crystal & space group & system & theory & remark & ⁶⁹Ga isotropic hyperfine coupling [MHz] & axial hyperfine coupling constant b of ⁶⁹Ga (with A∥ = a + 2b) [MHz] \\
\hline
wurtzite gallium mononitride & P6$_3$mc & Rh atom occupying a Ga lattice site (RhGa), charge +1, spin 1/2, about C1 symmetry, nucleus: Ga with 4 N at 1.93 to 1.94 Å, 3.27 Å from the atom with the most spin & r2SCAN on HSE06 geometries & the isotropic part lacks core polarization; in a test radical the isotropic part was over 25% off the all-electron value & 22.4 & 4.17 \\
monoclinic gallium sesquioxide & - & Mg atom occupying a Ga lattice site complexed with an Al atom occupying a Ga lattice site (MgGa–AlGa), charge +1, spin 1, on the Ga site with 6 O at a mean 2.00 Å and the Ga site with 6 O at a mean 2.00 Å, about C1 symmetry, nucleus: Ga with 6 O at 1.93 to 2.11 Å, 2.11 Å from the atom with the most spin & PBEsol on HSE06 geometries & the isotropic part lacks core polarization & -21.3 & 0.20 \\